| Formula | Space group | Functional | Formation enthalpy [eV per atom] |
|---|---|---|---|
| ScTiN | Pnma | r2SCAN meta-GGA | -1.36 |